First-principles data

β-Ba2TiO4 by DD-RSH-CAM with spin-orbit coupling → calculated difference between the lowest direct and fundamental band gaps (E_dir − E_g) in DD-RSH-CAM 0.13 eV
BeAl2SiN4 (Pc) by DD-RSH-CAM → calculated difference between the lowest direct and fundamental band gaps (E_dir − E_g) in DD-RSH-CAM 0.00 eV
PbGeO3 (R-3) by DD-RSH-CAM with spin-orbit coupling → calculated difference between the lowest direct and fundamental band gaps (E_dir − E_g) in DD-RSH-CAM 0.30 eV
TiO2 (P-3m1) by DD-RSH-CAM → calculated difference between the lowest direct and fundamental band gaps (E_dir − E_g) in DD-RSH-CAM 0.28 eV